beta-bismuth tetratitanate (+1% [010] uniaxial strain, lateral dimensions fixed) was studied in DFT (PBEsol), where its energy relative to the unstrained structure equals 1.236 meV atom⁻¹ and its stress along the uniaxial loading direction (positive for tension) equals 3.239 GPa.
Within SevenNet-0 (machine-learned potential), Zn₅S₂SeTe₂ (Cm, #8) ((001) biaxial strain, ε = -1%) is found to have a lowest optical-branch frequency at the BZ center (negative for an imaginary mode) of 44.50 cm-1.
Within DFT (r2SCAN), Ca₈SnGeP₂ (I4/mmm, #139) (remark: without LO-TO splitting) is found to have a highest Γ-point phonon frequency of 224 cm-1.
Within LAK, LaCu₂Zn₂B (P4/mmm, #123) is found to have an E_form of -0.09 eV/atom.
Sc₂YAl₂N₅ (R3m, #160) was studied in DFT (r2SCAN), where its static dielectric constant κ equals 42.8.
Within DFT (PBEsol), HfZr₂ (P6̄m2, #187) is found to have a phonon-limited basal-plane resistivity at 300 K of 42.03 micro-ohm cm and an electron MFP at 300 K of 3.146 nm.
Within PET-MAD-S 1.6 (machine-learned potential), AlGeO₃ (P3̄1m, #162) (at a pressure of 10 GPa) is found to have a volume per atom of 10.9 Å³ per atom.
Within hybrid DFT (HSE06), HfZrNi₄B₄ (Cmmm, #65) (remark: without LO-TO splitting) is found to have a highest Γ-point phonon frequency of 699 cm-1.